HSE06 on r2SCAN geometries predicts that an In atom (neighbours O at 2.03, 2.04, 2.06 and 2.09 Å; nearest metal Ga at 3.37 Å; 2.83 Å from the defect) at an O vacancy (charge +1; the missing O was bonded to 3 In and 1 Zn; nearest metals In at 1.9 Å, Zn at 2.2 Å, In at 2.5 Å, In at 2.8 Å and In at 2.9 Å) in InGaZnO4 in a low-density amorphous state at 5.53 g/cm³ (remark: a learned potential made the glass; this form is never the stable one in HSE06) has a local s spin magnetization inside the PAW sphere of 0.007 electrons, an α minus β p-electron population in the atom's PAW sphere of 0.002 electrons and a d-orbital spin population in the atom's PAW sphere of 0.001 electrons.